Simulation summary

According to GW (G₀W₀@r2SCAN), MgO5Te2 (space group #60) has a calculated E_gap of 4.09 eV.
At the DFT (r2SCAN) level, BMn2Pd6 (space group #123) shows a Fermi-level density of states of 0.20 per eV per atom.
According to DFT (r2SCAN), Mg2Pd4Pt2B (space group I4/mmm) has a density of states at the Fermi energy including spin-orbit interaction of 0.35 per eV per atom.
According to DFT (r2SCAN), Ca2F7Sr (space group #12) has a bulk modulus of 71 GPa.
At the r2SCAN+U+rVV10 level, Br8HgMn4 (space group #166) shows an electron effective mass of 1.70 mₑ.
At the r2SCAN+rVV10 level, MnTe3Zr (space group #11) shows a closest Mn–Te contact distance of 2.80 Å and a closest Zr–Te contact distance of 2.97 Å.
According to hybrid DFT (HSE06), Bi2S2Te (space group #160) has a calculated E_gap of 1.15 eV.
At the DFT (r2SCAN) level, Y3Au2Ga (space group P4/mmm) shows a principal component of the electric field gradient at the gallium site of -1.82 ×10²¹ V/m², a Ga quadrupolar asymmetry parameter ηQ of 0.00, a Ga quadrupolar coupling magnitude of 7.51 MHz and a highest pure quadrupole resonance frequency of gallium of 3.75 MHz.
According to DFT (r2SCAN), Gd5YN6 (space group C2/m) has a principal component of the electric field gradient at the yttrium site of -0.08 ×10²¹ V/m² and an Y quadrupolar asymmetry parameter ηQ of 0.48.
According to hybrid DFT (HSE06), Cl6KLiV (space group #5) has a calculated E_gap of 2.39 eV.
At the hybrid DFT (HSE06) level, Br8CsFe2Rb (space group #2) shows a max abs(m) in Fe atomic spheres of 3.93 μB and a max abs(m) in Br atomic spheres of 0.14 μB.
According to DFT (r2SCAN), AcCmN2 (space group #166) has an imaginary part of the interband dielectric function at 3 eV of 4.2 and an imaginary part of the interband dielectric function at 5 eV of 5.4.
According to DFT (r2SCAN), FrKN4 (space group #141) has a principal component of the electric field gradient at the nitrogen site of -5.62 ×10²¹ V/m², a N quadrupolar asymmetry parameter ηQ of 0.28, a N quadrupolar coupling magnitude of 2.78 MHz and a highest pure quadrupole resonance frequency of nitrogen of 2.28 MHz.
According to r2SCAN+U+rVV10, Br6KNaW (space group #163) has an in-plane (ab) electron effective mass of 2.2 mₑ and a conduction-band effective mass along c of 2.0 mₑ.
At the r2SCAN+rVV10 shifted to the HSE06 gap level, C7H13EuN2O12 (space group P-1) shows an E_onset (direct absorption, α = 1/μm) of 2.96 eV, a calculated absorption onset energy minus bandgap of 0.00 eV, an E_onset (direct absorption, α = 10/μm) of 5.79 eV, an α at 589 nm (direct transitions only) of 0.00 per μm and a photovoltaic efficiency limit of a 0.5 μm film from direct optical transitions of 4.5 %.
According to DFT (r2SCAN), Y2HfIr4Si3 (space group P-4m2) has a per-atom electron population of the occupied Si(3p) states of 2.9 and an occupied Si 3p band centre relative to EF of -4.23 eV.